Simulation summary

single Na adatom on the Pt(100) surface by r2SCAN+rVV10 => shortest distance to an Pt atom at the most stable adsorption site 3.00 Å, adsorption height at the most stable site, measured from the clean surface's topmost atom 2.28 Å, QTAIM (Bader) charge at the minimum-energy site 0.87 e, abs(m<sub>s</sub>) of the adatom from Hirshfeld partitioning, lowest-energy adsorption site 0.00 μ_B